Calculated properties

compound & space group & system & method & remark & result \\
\hline
HfZrN2O & I4mm & - & RPA@r2SCAN & - & formation energy -2.21 eV atom⁻¹ \\
Ir7RhNi2 & P3m1, no. 156 & -3% strain applied along the [0001] axis & DFT-r2SCAN & - & cell parameter a 2.736 Å; c 20.68 Å; theoretical density 19.39 g/cm³; mean nearest-neighbor separation 2.585 Å; shortest Ni–neighbor distance in the first coordination shell 2.503 Å; maximum distance from Ni to its first-shell neighbors 2.736 Å \\
C5H3Cl2HgI2N & C2/c, no. 15 & - & r2SCAN+D3(BJ)+SOC & - & formation energy -0.20 eV atom⁻¹ \\
TlSnSbBr6 & P312 & -1.2% biaxial strain in the (0001) plane & DFT-HSE06 & - & average volume per atom 39.2 Å^3/atom \\
MoMnIrGe & F-43m, no. 216 & - & WC & doubtful & net magnetic moment μ 0.53 μB per atom \\
Pb2HgSnS4 & R-3m, no. 166 & - & GW (G₀W₀@r2SCAN) & - & computed band gap 0.67 eV \\
GaAl5As6 & Pmm2, no. 25 & ε_biax = +2.4% in the (001) plane & DFT-PBEsol & - & wavenumber of the lowest-lying optical phonon at the Brillouin zone centre (negative if imaginary) 63.46 cm⁻¹ \\
CoPd2Ge4 & C2/m, no. 12 & - & DFT-PBEsol & - & average volume per atom 15.4 Å^3/atom \\
NbRuSi & P-62m, no. 189 & - & PET-MAD-S 1.6 (machine-learned potential) & - & wavenumber of the lowest-lying optical phonon at the Brillouin zone centre (negative if imaginary) 17.10 cm⁻¹ \\
CuZnHgBSe4 & I-4, no. 82 & - & PBE0 & - & computed lowest direct bandgap 1.952 eV \\
LuCo & Cmcm, no. 63 & - & DFT-r2SCAN & - & average band velocity magnitude at EF 1.875 10⁵ m/s \\
Pt2Ni3Al5 & C2/m, no. 12 & ε_biax = +3% in the (001) plane & DFT-r2SCAN & - & density of states within about 0.2 eV of the Fermi energy 0.378 states/eV per atom; elastic strain energy 22.38 meV/atom; mean in-plane stress (negative in compression) 8.850 GPa \\
CuSi & Immm & - & SCAN & - & density of states within about 0.2 eV of the Fermi energy 0.242 states/eV per atom; average band velocity magnitude at EF 8.680 10⁵ m/s \\
IrCo4 & C2/m, no. 12 & -2.4% strain applied along the [100] axis & SOGGA & - & density of states within about 0.2 eV of the Fermi energy 1.509 states/eV per atom; spin polarization ratio near the Fermi energy -17.50 %; largest on-site spin moment 1.492 μB \\
Nb4ZnC2As & P-6m2, no. 187 & - & DFT (LDA) & - & computed band gap 0.00 eV \\
MgPb4SSe4 & I4/m, no. 87 & under 3 GPa pressure & DFT-HSE06 & - & electron effective mass 0.20 m0 \\